CdNi3N (Pm-3m), at the r2SCAN equilibrium geometry by PBEsol + Boltzmann transport with a constant relaxation time (remark: the same calculation in r2SCAN missed its lab check on Hall coefficients for a constant mean free path; the mean Hall coefficient's sign depends on the scattering that is assumed) => weak-field ordinary Hall coefficient at 295 K -1.25 ×10⁻¹⁰ m³/C
PdScSi (Pnma), r2SCAN-optimized geometry with lattice parameters b < a < c by LAK + Boltzmann transport with a constant mean free path (remark: the same calculation in r2SCAN missed its lab check; so anisotropic that a polycrystal's value can lie far from the mean) => low-field Hall coefficient R0 for H ∥ a at T = 295 K 2.99 ×10⁻¹⁰ m³/C, ordinary RH (B ∥ b, B → 0, 295 K) 0.630 ×10⁻¹⁰ m³/C, low-field ordinary Hall coefficient RH at 295 K for B ∥ c 3.11 ×10⁻¹⁰ m³/C, orientation-averaged normal Hall coefficient at 295 K (low field, negative for n-type conduction) 2.25 ×10⁻¹⁰ m³/C
Cd7Sc (Cmcm), geometry optimized at the r²SCAN level, axis convention a < c < b by r2SCAN+SOC + Boltzmann transport with a constant mean free path (remark: the same calculation in r2SCAN missed its lab check; the mean Hall coefficient's sign depends on the scattering that is assumed) => low-field Hall coefficient R0 for H ∥ a at T = 295 K 0.709 ×10⁻¹⁰ m³/C, ordinary RH (B ∥ b, B → 0, 295 K) -0.600 ×10⁻¹⁰ m³/C, low-field ordinary Hall coefficient RH at 295 K for B ∥ c 0.996 ×10⁻¹⁰ m³/C, orientation-averaged normal Hall coefficient at 295 K (low field, negative for n-type conduction) 0.368 ×10⁻¹⁰ m³/C
rutile PtO2 (P4_2/mnm), at the r2SCAN equilibrium geometry by PBEsol + Boltzmann transport with a constant mean free path (remark: the same calculation in r2SCAN missed its lab check; it has a gap, or nearly one, in some functional, so may be no metal; the lattice has imaginary phonons at 295 K in one or more functionals; a component's sign depends on the scattering that is assumed) => low-field Hall coefficient R0 for H ∥ a at T = 295 K -2.11 ×10⁻¹⁰ m³/C, low-field ordinary Hall coefficient RH at 295 K for B ∥ c 1.23 ×10⁻¹⁰ m³/C, orientation-averaged normal Hall coefficient at 295 K (low field, negative for n-type conduction) -1.00 ×10⁻¹⁰ m³/C
L12 Pt3Ag (Pm-3m), r2SCAN structure by r2SCAN + Boltzmann transport with a constant relaxation time (remark: this method missed its lab check on Hall coefficients for a constant mean free path) => weak-field ordinary Hall coefficient at 295 K -1.83 ×10⁻¹⁰ m³/C
Sn3Lu5 (P6_3/mcm), at the r2SCAN equilibrium geometry by PBEsol + Boltzmann transport with a constant mean free path (remark: the same calculation in r2SCAN missed its lab check; may not be converged) => low-field Hall coefficient R0 for H ∥ a at T = 295 K -9.03 ×10⁻¹⁰ m³/C, low-field ordinary Hall coefficient RH at 295 K for B ∥ c -15.8 ×10⁻¹⁰ m³/C, orientation-averaged normal Hall coefficient at 295 K (low field, negative for n-type conduction) -11.3 ×10⁻¹⁰ m³/C
CsCl-type TlMg, at the r2SCAN equilibrium geometry by HSE06 + Boltzmann transport with a constant mean free path (remark: the same calculation in r2SCAN missed its lab check) => weak-field ordinary Hall coefficient at 295 K -0.638 ×10⁻¹⁰ m³/C
Nb3SnS6 (P6_322), at the r2SCAN equilibrium geometry by HSE06 + Boltzmann transport with a constant relaxation time (remark: the same calculation in r2SCAN missed its lab check on Hall coefficients for a constant mean free path; so anisotropic that a polycrystal's value can lie far from the mean) => low-field Hall coefficient R0 for H ∥ a at T = 295 K 3.44 ×10⁻¹⁰ m³/C, low-field ordinary Hall coefficient RH at 295 K for B ∥ c 14.2 ×10⁻¹⁰ m³/C, orientation-averaged normal Hall coefficient at 295 K (low field, negative for n-type conduction) 7.03 ×10⁻¹⁰ m³/C
D022-Ga3Ti (I4/mmm), at the r2SCAN equilibrium geometry by PBEsol + Boltzmann transport with a constant relaxation time (remark: the same calculation in r2SCAN missed its lab check on Hall coefficients for a constant mean free path; a component's sign depends on the scattering that is assumed) => low-field Hall coefficient R0 for H ∥ a at T = 295 K -0.614 ×10⁻¹⁰ m³/C, low-field ordinary Hall coefficient RH at 295 K for B ∥ c 0.856 ×10⁻¹⁰ m³/C, orientation-averaged normal Hall coefficient at 295 K (low field, negative for n-type conduction) -0.124 ×10⁻¹⁰ m³/C
YRe4Si2 (P42/mnm), r2SCAN structure by r2SCAN + Boltzmann transport with a constant relaxation time (remark: this method missed its lab check on Hall coefficients for a constant mean free path; so anisotropic that a polycrystal's value can lie far from the mean) => low-field Hall coefficient R0 for H ∥ a at T = 295 K 1.30 ×10⁻¹⁰ m³/C, low-field ordinary Hall coefficient RH at 295 K for B ∥ c 0.051 ×10⁻¹⁰ m³/C, orientation-averaged normal Hall coefficient at 295 K (low field, negative for n-type conduction) 0.883 ×10⁻¹⁰ m³/C
KB6 (Pm-3m), at the r2SCAN equilibrium geometry by HSE06 + Boltzmann transport with a constant relaxation time (remark: the same calculation in r2SCAN missed its lab check on Hall coefficients for a constant mean free path) => weak-field ordinary Hall coefficient at 295 K 3.14 ×10⁻¹⁰ m³/C
AuLi2Sb (F-43m), at the r2SCAN equilibrium geometry by PBEsol + Boltzmann transport with a constant mean free path (remark: the same calculation in r2SCAN missed its lab check; the lattice has imaginary phonons at 295 K in one or more functionals) => weak-field ordinary Hall coefficient at 295 K -16.8 ×10⁻¹⁰ m³/C
InNi2Y2 (P4/mbm), at the r2SCAN equilibrium geometry by PBEsol + Boltzmann transport with a constant relaxation time (remark: the same calculation in r2SCAN missed its lab check on Hall coefficients for a constant mean free path; a component's sign depends on the scattering that is assumed) => low-field Hall coefficient R0 for H ∥ a at T = 295 K -0.696 ×10⁻¹⁰ m³/C, low-field ordinary Hall coefficient RH at 295 K for B ∥ c -2.24 ×10⁻¹⁰ m³/C, orientation-averaged normal Hall coefficient at 295 K (low field, negative for n-type conduction) -1.21 ×10⁻¹⁰ m³/C
OsSi (Pm-3m), r2SCAN structure by r2SCAN+SOC + Boltzmann transport with a constant relaxation time (remark: the same calculation in r2SCAN missed its lab check on Hall coefficients for a constant mean free path; the mean Hall coefficient's sign depends on the scattering that is assumed) => weak-field ordinary Hall coefficient at 295 K -0.905 ×10⁻¹⁰ m³/C
SnZnCa (P6_3mc), at the r2SCAN equilibrium geometry by r2SCAN+SOC + Boltzmann transport with a constant relaxation time (remark: the same calculation in r2SCAN missed its lab check on Hall coefficients for a constant mean free path; the mean Hall coefficient's sign depends on the scattering that is assumed) => low-field Hall coefficient R0 for H ∥ a at T = 295 K 50.1 ×10⁻¹⁰ m³/C, low-field ordinary Hall coefficient RH at 295 K for B ∥ c 25.0 ×10⁻¹⁰ m³/C, orientation-averaged normal Hall coefficient at 295 K (low field, negative for n-type conduction) 41.7 ×10⁻¹⁰ m³/C
PbAu2Ca2 (P4/mbm), at the r2SCAN equilibrium geometry by r2SCAN + Boltzmann transport with a constant relaxation time (remark: this method missed its lab check on Hall coefficients for a constant mean free path; the mean Hall coefficient's sign depends on the scattering that is assumed) => low-field Hall coefficient R0 for H ∥ a at T = 295 K 0.079 ×10⁻¹⁰ m³/C, low-field ordinary Hall coefficient RH at 295 K for B ∥ c 4.24 ×10⁻¹⁰ m³/C, orientation-averaged normal Hall coefficient at 295 K (low field, negative for n-type conduction) 1.47 ×10⁻¹⁰ m³/C